Computed values

Experimentally, unstrained ZnS (zincblende, F-43m) has a band gap of 3.8 eV (direct). At the HSE06@PBE level, trigonal zinc sulfide (space group P3m1) (+2.4% [1-100] uniaxial strain) shows a calculated electronic band gap of 3.2 eV.

At the r²SCAN level, Zr3TiO6Se2 (space group Pm) (at 3 GPa) shows a calculated electronic band gap of 1.1 eV.

According to WC, cubic InB3P4 (space group P-43m) (+0.8% [111] uniaxial strain) has a calculated electronic band gap of 0.0 eV.

At the rev-vdW-DF2 level, hexagonal WCrTe4 (space group P-6m2) (-2.4% isotropic strain within the (0001) plane) (remark: doubtful: the cells may be in different spin or electronic states, so their differences needn't come from the stated change) shows a calculated electronic band gap of 0.3 eV.

At the GGA-PBE level, rhombohedral Co4GeSi3 (space group R3) (-1% isotropic strain within the (10-10) plane) shows a calculated electronic band gap of 0.0 eV.

At the GW (G₀W₀@PBE) level, monoclinic SnGe3Se4 (space group Pm) (+1.5% isotropic strain within the (001) plane) shows a calculated electronic band gap of 1.1 eV.

According to DFT-LDA, monoclinic HfZr2TiO8 (space group Pm) (+0.5% [001] uniaxial strain) has a calculated electronic band gap of 3.4 eV.

Experimentally, LaLuO3 (perovskite, Pnma) has an optical gap of 5.6 eV. According to MS2, trigonal lanthanum lutetium oxide (space group P3m1) has a calculated electronic band gap of 4.3 eV.

At the GLLB-SC level, cubic K2AgGaCl6 (space group Fm-3m) ((111) biaxial strain, ε_∥ = -1.5%, ε_⊥ = 0) shows a calculated electronic band gap of 1.9 eV.

At the DFT-LDA level, orthorhombic WCrSiN (space group Pmm2) (constrained to the WMoSiN lattice) shows a calculated electronic band gap of 0.0 eV.

According to LAK, tetragonal ZnGaAlSe4 (space group I-4) (under an applied pressure of 2 GPa) has a calculated electronic band gap of 3.0 eV.

According to GFN1-xTB (tight binding), hexagonal Ge3Si (space group P-6m2) (-3% [0001] uniaxial strain) has a calculated electronic band gap of 0.1 eV.